Computed values

Within PBEsol on r²SCAN+rVV10 geometries, rutile TiO2 ((110) film at -3% biaxial strain, space group Imma, the ideal rutile cell's axes a ≤ b) (remark: this method missed its lab check; functionals give different space groups) is found to have an a-axis high-frequency permittivity ε_∞ of 6.87, an ion-clamped dielectric constant along b of 6.87 and an ε^∞_cc of 8.26. Within LDA, perovskite SrTiO3:Hf (1 Hf_Ti per 4 f.u.) ((001) layer biaxially strained by -2%, P4 space group, pseudocubic a axis no longer than b) (remark: the same calculation in PBEsol on the r2SCAN+rVV10 structure missed its lab check; for one orientation of the dopants) is found to have an a-axis high-frequency permittivity ε_∞ of 5.72, an ion-clamped dielectric constant along b of 5.72 and an ε^∞_cc of 5.48.